DFT results

Crystal  Symmetry  System  Theory  Result  measured
rhombohedral ScCuO2  -  -0.8% strain applied along the [1-100] axis  DFT-PBEsol  static dielectric constant 13.5  -
zirconium digermanide (ZrGe2)  Fddd  -  HSEsol+SOC  computed band gap 0.00 eV  ZrGe2 (oC12 (ZrSi2), Cmcm): band gap = 0 eV (a metal, no gap)